Computed values

Q: What does scalar-relativistic PBE0 give for an isolated pair of neutral C and Zr atoms (lowest electronic state found, relative to the separate atoms) (remark: not checked against measurements)?
A: The interaction energy (0.9 Å apart) is 61.67 eV, the interaction energy (1 Å apart) is 34.55 eV, the interaction energy (1.1 Å apart) is 17.80 eV, the interaction energy (1.2 Å apart) is 7.780 eV, the interaction energy (1.3 Å apart) is 1.815 eV and the interaction energy (1.4 Å apart) is -1.681 eV.